We ran RPBE//rev-vdW-DF2 on Si2H6 on Co/Si-terminated CoSi(100) with preadsorbed acac (2.6 nm⁻²) (1.56 nm² cell, acac: acetylacetonate) (remark: the same calculation in rev-vdW-DF2 missed its lab check on clean surfaces; the surface itself rearranges; the layer rearranges into a higher form than its reference, and a lower one may exist; it may split as it lands) and found that its adsorbate binding energy (negative = attractive) is 0.22 eV.

When Mg on Zr's site next to Ti on Zr's site in monoclinic ZrO2 in P21/c (charge -1, spin 1/2, about C1 symmetry, nucleus: O with 3 Zr at 2.06 to 2.22 Å, 2.62 Å from the atom with the most spin) is calculated with PBEsol on HSE06 geometries (remark: this charge is never the stable one), the ¹⁷O isotropic hyperfine coupling constant is -10.7 MHz, the ¹⁷O anisotropic hfi parameter (A∥ − a)/2 is -16.3 MHz and the net unpaired spin inside the atomic Voronoi polyhedron is 0.105 electrons.

We ran transition-state theory on r²SCAN+rVV10 on the ligand transfer F* + SnCl4 → Cl* + SnFCl3, which hands Cl to a top Mg atom (originally bonded to 5 F) on MgF2 surface with (110) orientation (simulation cell with a 1.58 nm² cross-section parallel to the surface) (remark: this method missed its lab check on barriers; a higher saddle may lie on the way; a lower path may exist; the products lie above the transition state; the saddle may be that of another motion) and found that its log10 of the unimolecular rate constant in s⁻¹ at 150 °C, adsorbed state to transition state is 3.9, its log10 of the unimolecular rate constant in s⁻¹ at 250 °C, adsorbed state to transition state is 5.5 and its log10 of the unimolecular rate constant in s⁻¹ at 350 °C, adsorbed state to transition state is 6.6.

When an O atom (bonded to 1 Ga and 2 Zn; 3.24 Å from the defect) at interstitial H (charge -1; as a hydroxyl; nearest metals Ga at 2.3 Å, Ga at 2.4 Å, Ga at 2.4 Å, Zn at 2.7 Å and Ga at 3.1 Å) in amorphous gallium-zinc oxide (5:1 Ga:Zn) is calculated with HSE06 on r²SCAN geometries (remark: such values missed their lab check; a learned potential made the glass; metals trap two of the electrons; includes a lasting rearrangement of the glass), the oxygen-17 quadrupolar coupling C_Q is 5.20 MHz.

We ran r²SCAN+rVV10 on a free-standing (100) film of 6 cation layers cut from polar orthorhombic (Pca21) Hf0.5Zr0.5O2 (polar axis c, Hf and Zr in alternate planes, with 1 × (O replaced by 2 Cl) on each face per 26 Å² cell) (remark: not checked against measurements) and found that its vacuum level on the side the polarization points toward minus that on the opposite side is -0.55 eV.

We ran r²SCAN+rVV10//rev-vdW-DF2 on Al(CH3CH(CH2)CH3)3 adsorbed on Al/Sc-terminated Al3Sc(111) precovered with 3.4 N(CH3)2 per nm² (2.03 nm² cell) (remark: the same calculation in rev-vdW-DF2 missed its lab check on clean surfaces) and found that its adsorbate binding energy (negative = attractive) is -0.48 eV.

We ran HSE06+rVV10 on r²SCAN+rVV10 geometries on individual Y atom on a free-standing 1H-WS2 monolayer in which O occupies one S site of the upper S plane (relaxed adsorption geometry, approach from above, periodic sheet of 81 atoms) and found that its highest occupied molecular orbital (HOMO) energy with respect to the vacuum on the atom's side of the sheet is -3.87 eV and its lowest unoccupied level relative to vacuum on the atom side is -3.35 eV.

We ran RPBE + harmonic transition-state theory on rescaled r²SCAN geometries and vibrations on P diffusing interstitially in trinickel aluminide in Pm-3m (via a kick-out step in which P replaces a lattice Ni atom) (remark: not checked against measurements; run without spin, though r2SCAN would give the crystal moments; most of the impurity would be trapped at vacancies, so a measured diffusivity would be lower) and found that its log10 of the diffusion coefficient in m²/s at 100 °C is -27.1, its log10 of the diffusion coefficient in m²/s at 400 °C is -17.5, its log10 of the diffusion coefficient in m²/s at 800 °C is -13.0, its Arrhenius activation energy Ea of diffusion at 400 °C is 1.60 eV and its common logarithm of the diffusion frequency factor D₀ in m²/s at 400 °C is -5.5.